Simulation summary

Formula, System, Theory, Remark, Result
Ge-substituted Hf0.25Zr0.75O2 with the tetragonal P42/nmc structure and an Ge cation fraction of 6.25%, "fully relaxed Zr23Hf7Ge2O64 supercell, one special quasi-random structure", DFT (PBEsol), "the same calculation in r2SCAN+rVV10 missed its lab check; the cell is held, and may deform if free", "tr(ε^S)/3 (static, relative) 45.4; lowest principal static κ at fixed strain 20.4; middle principal static relative permittivity at fixed strain 55.4; highest principal static relative permittivity at constant strain 60.4"
monoclinic (P21/c) Hf0.5Zr0.5O2 with Ce on 6.25% of the cation sites, "clamped to the polar phase's (001) plane at +1% biaxial strain, in its own lowest orientation, one quasi-random Hf15Zr15Ce2O64 cell", DFT (PBEsol), not checked against measurements, "tr(ε^S)/3 (static, relative) 21.0; static κ normal to the film at fixed strain, long axis out-of-plane, 2-fold axis in-plane 17.5; one third of the trace of the optical dielectric tensor 5.31; lowest principal static κ at fixed strain 17.2; middle principal static relative permittivity at fixed strain 22.5; highest principal static relative permittivity at constant strain 23.5"